DFT results

We ran r2SCAN on Mn at the Σ11 symmetric tilt grain boundary of bcc Mo with boundary plane (332) and tilt axis [11̄0] (one impurity atom per 0.93 nm²) (remark: not checked against measurements) and found that its E_seg^FS (substitutional site in bulk Mo → most stable site on either fracture surface, negative = bound) is -0.95 eV. When the dissociation of adsorbed CH₃CH₂OH into adsorbed CH₂CH₂OH and H on Cl-precovered Ir(111) (7.8 Cl atoms per nm²) (1.03 nm² surface supercell) is calculated with r2SCAN+rVV10//rev-vdW-DF2 (remark: not checked against measurements; the layer rearranges into a higher form than its reference, and a lower one may exist; the search may have missed a lower arrangement of the layer), the ΔE of reaction with adsorbates at infinite separation is 1.00 eV. We ran HSE06 on a Si dangling bond backed by three C near the nitrided SiO₂/4H-SiC interface on the polar faces (0.7 Å into the 4H-SiC from interface 1, the Si face, (0001), of 4H-SiC against nitrided SiO2, total charge 0, reaction: Si• + H2S → Si-SH + H) (remark: one path at one site in one model; the bonds that change differ from those named; the end is hardly a minimum; not checked against measurements) and found that its reverse reaction barrier is 0.02 eV and its reaction energy (negative = exothermic) is 0.22 eV. When one impact of a neutral 50 eV Ar atom on single layer of WSe₂ (perpendicular impact, aimed 1.12 Å laterally from a surface Se at the very top and 1.16 Å from a W atom 1.7 Å beneath the top, 0 K slab) is calculated with r2SCAN molecular dynamics (remark: not checked against measurements; one trajectory, not a mean), the kinetic energy of the scattered Ar is 4.71 eV, the E_f/E_i of the scattered Ar is 9.4 %, the exit angle of the scattered Ar from the surface normal is 20 degrees, the angle through which the reflected Ar projectile is deflected from its original direction is 160 degrees, the kinetic energy of the Se2 ejected from the front is 1.49 eV and the exit angle of the Se2 ejected from the front (from the normal) is 41 degrees. When the reaction W-O + H2 → W-H + H-O of one molecule with one W-O bond in amorphous WO3 (mean over 3 typical bonds) is calculated with rev-vdW-DF2 on r2SCAN+rVV10 geometries (remark: the same calculation in r2SCAN+rVV10 missed its lab check on reaction energies; a learned potential made the glass; its cells are open ones, with large voids; the search is unsure in glasses with a metal; reducing the cations instead may be far more favourable; at some sites the attacked bond doesn't fully break), the Δ_rE relative to the infinitely separated molecule and glass, negative if exoergic is 0.83 eV. We ran r2SCAN with semicore states on a Zn atom (bonded to 4 O at 1.96 to 1.99 Å) in amorphous 1:3:6 indium-gallium-zinc oxide (quenched sample no. 6, free of defects) (remark: such values missed their lab check; a learned potential made the glass) and found that its ⁶⁷Zn quadrupole coupling constant (C_Q) is 24.7 MHz. We ran optB88-vdW//rev-vdW-DF2 on PH₃ on θ-CuAl₂(101), Al/Cu termination (remark: the same calculation in rev-vdW-DF2 missed its lab check) and found that its adsorbate binding energy (negative = attractive) is -0.57 eV. We ran r2SCAN+rVV10//rev-vdW-DF2 on scission of surface-bound SiH(CH₃)₃ into surface-bound SiH(CH₃)₂ and CH₃ on Ru(0001) predosed with Cl to 5.9 atoms/nm² (1.02 nm² surface supercell) (remark: the same calculation in rev-vdW-DF2 missed its lab check on clean surfaces' barriers; the barrier may be too high, as the path starts above the reactants' lowest state; only an estimate, as no saddle converged; the clean surface's value is doubtful) and found that its TS energy shift, covered minus clean surface, gas-referenced is -0.25 eV. We ran ωB97X-D3(BJ) on the gas-phase protolysis Ga(CH3)F2 + HF → GaF3 + CH4 and found that its Ga–C bond distance (reacting bond, first reactant) is 1.93 Å, its Mayer bond order (MBO) of the reactive Ga–C bond in the first reactant is 1.11, its Hirshfeld partial charge on the Ga atom of the first reactant is 0.69 e, its r(H-F) for the reacting bond of reactant 2 is 0.93 Å and its second-reactant Mayer bond order for the H–F bond that undergoes reaction is 0.97. When an O atom (in C2H7O3Si; bonded to O and Si) of the adsorbed product of the step O-SiHMe2* + O3 → O-SiMe2(OOOH)* (earlier: SiH2Me2 binds at O-H and loses H as H2) on α-cristobalite SiO2(101) with 4.9 single silanols per nm² (coverage 0.61 per nm²) is calculated with r2SCAN+rVV10 (remark: the product may have lower forms), the d_O-O is 1.45 Å, the O-Si bond distance is 1.68 Å and the perpendicular height above the outermost heavy atom of the adsorbate-free substrate is 2.1 Å. We ran LAK on r2SCAN geometries on a Zn atom (bonded to 4 O; 2.28 Å from the defect) at interstitial H (charge +1; as a hydroxyl; nearest metals Zn at 2.3 Å, Ga at 2.4 Å, Zn at 2.8 Å, Ga at 3.0 Å and Ga at 3.1 Å) in amorphous gallium-zinc oxide (2:1 Ga:Zn) (remark: such values missed their lab check; a learned potential made the glass; the sign means little, as η is near 1) and found that its ⁶⁷Zn quadrupole coupling constant (C_Q) is -28.0 MHz. We ran r2SCAN on an O atom (bonded to 4 In; 3.22 Å from the defect) at an O vacancy holding two H (charge +2; as one H on metal and a hydroxyl; the missing O was bonded to 3 In; nearest metals In at 2.2 Å, In at 2.3 Å, In at 2.4 Å, In at 3.2 Å and In at 3.2 Å) in In₂O₃ (amorphous) (remark: such values missed their lab check; a learned potential made the glass) and found that its nuclear quadrupole coupling constant C_Q of ¹⁷O is 1.79 MHz and its asymmetry parameter η of the electric field gradient tensor is 0.61. We ran rev-vdW-DF2 on an ordered monolayer of the carboxylic acid C12H22O2 (R-COOH → RCOO* + H*, R = undec-10-enyl, H* on a surface anion) on clean wurtzite ZnO(101̄0) slab (packing density 4.47 molecules/nm², 3 per supercell) (remark: not checked against measurements) and found that its average reaction energy per adsorbate (uncoated surface and gas as reference, negative = favourable) is -2.76 eV and its reaction energy per unit area relative to the uncoated surface and gas-phase molecules (negative = favorable) is -12.4 eV/nm². We ran r2SCAN on bulk ZnO (P63mc) in which molybdenum occupies 6.25% of the zinc positions (impurity density 2.6×10²¹ cm⁻³) (periodic charge-neutral dopants, lattice of the undoped crystal from r2SCAN, site point group m, no spin-orbit coupling) (remark: not checked against measurements; another form is close in energy, and other methods may prefer it) and found that its mean energy of the third-lowest majority-spin Mo d conduction-band level relative to the VBM is 3.77 eV, its bottom of the third-lowest majority-spin Mo d level in the conduction band (above the valence band edge) is 3.30 eV, its top of the third-lowest majority-spin Mo d level in the conduction band (above the valence band edge) is 5.10 eV, its third-lowest majority-spin Mo-d level occupancy in the conduction band is 0.0 % and its share on Mo of the third-lowest majority-spin Mo d level in the conduction band is 53 %. When an ordered monolayer of the alkyne C8H6 (R-C≡CH → RCC* + ½ H2, R = phenyl) on bare Pt(111) surface (packing density 3.75 molecules/nm², 1 per supercell) is calculated with BEEF-vdW on rev-vdW-DF2 geometries (remark: this kind of calculation missed its lab check; such changes were mostly too negative), the coating-induced work function change is -2.22 eV. When the substitutional-interstitial Ti-H pair (Ti on the Rh site) in Rh (Fm3̄m, No. 225) (cell with 108 lattice sites, defect–defect distance 3.31 Å, 3 bridging host atoms, H 6-fold coordinated to Rh) is calculated with r2SCAN, the shortest hydrogen-rhodium distance is 1.94 Å. When the reaction AlH3(N(CH3)3)* → AlH3* + N(CH3)3* on Al-terminated Al3Ta(110) precovered with 15.1 F per nm² (1.4 nm² surface supercell) is calculated with r2SCAN+rVV10//rev-vdW-DF2 (remark: the same calculation in rev-vdW-DF2 missed its lab check on clean surfaces' barriers; the layer has a lower arrangement that the search missed; the surface itself rearranges; counts from the reactant's rearranged layer; the top may be too high, as its layer is in a higher form than the reactant's; the search may have missed a lower arrangement of the layer; may include a further rebuilding of the surface; only an estimate, as no saddle converged; it binds differently on the clean surface), the TS energy shift, covered minus clean surface, gas-referenced is 0.45 eV. We ran rev-vdW-DF2 on the band of the Al-N stretch of NH2 bonded to Al (one mode per cell) on AlN(101̄0) with NH₂ and H coadsorbed one per site on all first-layer Al and N atoms respectively (0.9 nm² supercell) (remark: not checked against measurements) and found that its IR intensity per cell with the field normal to the surface is 84 km/mol. We ran ωB97M-V/SMD//B3LYP-D4 on the Si–O bond-breaking reaction of SiF₃-OSn(OH)₃ (a molecular model of tin silicate) with HF and H₃O⁺ acting together in water (3 extra explicit H2O, [preassociated etchant] = 1 M, associative mechanism) (remark: this method missed its lab check; the metal has fewer neighbors than in many solids, so may react far more easily than its film; the metal may hold too few waters; forms with a further bridge, which can be much lower, were left out) and found that its maximum Gibbs energy rise from the reactants or any minimum to a later transition state at 25 °C is 30.5 kJ/mol and its lg(k/s⁻¹) per bond from Eyring theory at 25 °C and c(preassociated etchant) = 1 mol/L is 7.5. When H_O (one H on an O site) in amorphous In-Sn-Zn oxide with In:Sn:Zn = 4:1:1 (n = 11 electron-trap sites, E_F = E_CBM) is calculated with DD-PBE0 (remark: a learned potential made the glass; not checked against measurements), the fraction of sites with thermodynamically stable charge state +1 is 100 %. When an As vacancy near the interface of HfO2 on GaAs(110) (7.1 Å into the GaAs from interface 1, the upper (110) face of GaAs against HfO2, at a site bonded to 4 Ga) is calculated with HISS (remark: one site in one model; the same calculation in HSE06 missed its lab check), the energy of the +3/+1 transition level relative to the valence-band edge of GaAs is 0.10 eV and the energy of the +1/-1 transition level relative to the valence-band edge of GaAs is 0.93 eV. We ran r2SCAN on a Zn atom (bonded to 5 O; 3.06 Å from the defect) at interstitial H (charge -1; as H on metal; nearest metals Zn at 1.6 Å, In at 2.2 Å, Zn at 2.4 Å, Zn at 3.1 Å and In at 3.3 Å) in amorphous indium-zinc oxide (1:2 In:Zn) (remark: such values missed their lab check; a learned potential made the glass; usually not the lowest form at this charge) and found that its ⁶⁷Zn quadrupole coupling constant (C_Q) is 16.6 MHz and its asymmetry parameter η of the electric field gradient tensor is 0.56. We ran HSE06 on r2SCAN geometries on Si₃Ge (P-4m2) doped with selenium to 7.5×10²⁰ cm⁻³ (6.25% of the germanium sites) (ordered alloy, periodically repeated neutral dopants, lattice constants fixed at the undoped r2SCAN values, no SOC) (remark: not checked against measurements; its carriers are neither clearly free nor bound) and found that its computed average energy of the dopant-induced band in the gap above E_v is 0.94 eV, its computed lower edge of the impurity band (IB) in the bandgap relative to E_V is 0.54 eV, its computed top of the impurity band in the band gap, measured from the valence band maximum is 1.16 eV, its occupancy of the in-gap impurity band is 98 %, its weight of the in-gap impurity states on the Se site is 12 % and its contribution of the atoms neighboring Se to the in-gap impurity band is 34 %. We ran rev-vdW-DF2 on an ordered monolayer of the amine C8H19N (R-NH2 → RNH2*, R = octyl) on bare Ni(111) surface (packing density 3.85 molecules/nm², 1 per supercell) (remark: not checked against measurements; uncertain by about 0.2 μB) and found that its FM slab spin moment difference, coated minus uncoated is -0.2 μB per molecule.